formula  space group  case  functional  result
Ho2Rh5B4  Fmmm  -  DFT (r2SCAN)  phonon-limited resistivity at 300 K 51.8 μΩ cm
tetragonal spinel lithium zinc niobate  -  gap: own, wavelength: 589, thickness: 500  r2SCAN with independent particles and r2SCANh's gap, at 589 nm  refractive index at 589 nm, if that lies below the direct gap 2.102; birefringence at 589 nm, if that lies below the direct gap 0.010
In3Te2  P-3m1  start: r²SCAN  G0W0@r2SCAN  lifetime of electrons at 2 eV by G0W0 7.5 fs; inelastic mean free path of electrons at 2 eV by G0W0 3.8 nm; lifetime of holes at 2 eV by G0W0 4.6 fs; inelastic mean free path of holes at 2 eV by G0W0 2.5 nm; inelastic mean free path of electrons at 5 eV by G0W0 1.3 nm
IrZn  P-6m2  -  DFT (r2SCAN)  bulk modulus 234 GPa
CuCdGaS3  Cm  -  r2SCAN, harmonic  lowest optical phonon at Γ (negative if imaginary) by r2SCAN 58 cm⁻¹; highest phonon at Γ without the LO shift by r2SCAN 371 cm⁻¹; lowest phonon among the waves that double the cell (negative if imaginary) by r2SCAN 39 cm⁻¹; most imaginary phonon (negative, or 0 if there is none) by r2SCAN 0 cm⁻¹; top of the phonon spectrum by r2SCAN 389 cm⁻¹; mean phonon frequency by r2SCAN 199 cm⁻¹
SrPd2Ga2  P4/nmm  -  DFT (r2SCAN)  density 7.33 g/cm³; energy above competing phases 19 meV/atom; cohesive energy 3.89 eV/atom; states at Fermi level 0.48 per eV per atom
RbInTe2  I4/mcm  -  AMSET without the carriers' screening of phonons (r2SCAN's bands fitted to HSE06's, with spin-orbit coupling)  mobility of electrons at 600 K by AMSET 33 cm²/(V s); peak power factor with electrons at 600 K by AMSET 8.0 μW/(cm K²); Seebeck coefficient with 10¹⁹ electrons per cm³ at 600 K by AMSET -288 μV/K; peak figure of merit with electrons at 600 K for an assumed lattice 0.33; mobility of electrons at 600 K by AMSET along the second-best axis 30 cm²/(V s); rate at which polar phonons scatter electrons in the pure crystal at 600 K 152.7 per ps
Cu2CdGeTe2S2  C2  -  AMSET without the carriers' screening of phonons (r2SCAN's bands fitted to HSE06's, with spin-orbit coupling)  mobility of electrons at 600 K by AMSET 324 cm²/(V s); peak power factor with electrons at 600 K by AMSET 12.0 μW/(cm K²); Seebeck coefficient with 10¹⁹ electrons per cm³ at 600 K by AMSET -179 μV/K; peak figure of merit with electrons at 600 K for an assumed lattice 0.42; mobility of electrons at 600 K by AMSET along the second-best axis 323 cm²/(V s); rate at which polar phonons scatter electrons in the pure crystal at 600 K 28.1 per ps